Calculated properties

transition-state theory on r²SCAN+rVV10 (no better than guessing on published processes) gives the initial uptake of Si2H6 with no inhibitor on Si(100)-(2×1) with Cl-Si-Si-Cl dimers versus OH-terminated amorphous SiO2 (4.1 groups/nm²) (P_prec = 10 Pa) (remark: this method missed its lab check on sticking probabilities; first steps on ideal surfaces, not a film's selectivity; one patch of a glass that a learned potential made; the limits are for a further step that takes 1 s or no time; the slab has a lower form; this approach missed its lab check on selectivity; uptake on Cl-terminated Si is rough) a lower limit on log10 of the uptake rate on Cl-terminated Si normalized to that on SiO2 at 400 °C of -8.3, a lower limit on log10 of the uptake rate on Cl-terminated Si normalized to that on SiO2 at 500 °C of -7.1, a lower limit on log10 of the uptake rate on Cl-terminated Si normalized to that on SiO2 at 600 °C of -6.1, an upper limit at 400 °C of log10(uptake rate on Cl-terminated Si / uptake rate on SiO2) of -2.3, an upper limit at 500 °C of log10(uptake rate on Cl-terminated Si / uptake rate on SiO2) of -1.9 and an upper limit at 600 °C of log10(uptake rate on Cl-terminated Si / uptake rate on SiO2) of -1.5.